According to DFT (r2SCAN), a Zn atom (bonded to 4 O; to 5 O without the defect; 2.42 Å from the defect) at an O vacancy (charge 0; the missing O was bonded to 1 In, 1 Ga and 1 Zn; nearest metals Ga at 1.8 Å, In at 2.1 Å, Zn at 2.4 Å, Ga at 2.8 Å and Ga at 3.2 Å) in non-crystalline InGaZnO4 (remark: such values missed their lab check; a learned potential made the glass; it may ionize in a larger cell) has a ⁶⁷Zn quadrupole coupling constant (C_Q) of 41.7 MHz and a quadrupolar asymmetry of 0.13.